Calculated properties

Crystal; Symmetry; Functional; Electronic DOS at the Fermi energy [per eV per atom]
HfPo; P63/mmc; r2SCAN; 0.28
Pd13Si2; P-1; r2SCAN; 0.53
TaCo2B; P21/c; r2SCAN; 0.34
Sc6RuRh5; Cmmm; r2SCAN; 0.24